RPBE//r2SCAN+rVV10 predicts that the reaction Ta(NtBu)(NMe2)3 → Ta(NtBu)(NMe2)2* + NMe2* (Ta(NtBu)(NMe2)3 = (tert-butylimido)tris(dimethylamido)tantalum) on bare Ru(0001) (1.01 nm² cell) (remark: not checked against measurements) has a reaction energy to the adsorbed products, relative to the separated reactants of 0.27 eV.
optB88-vdW//rev-vdW-DF2 gives the reaction MoOI3* → MoOI2* + I* on Mo(110) precovered with 14.3 Si per nm² (1.12 nm² cell) (remark: this method puts whole depositions too far uphill; the surface itself rearranges) a reaction energy with each species adsorbed separately of 0.13 eV.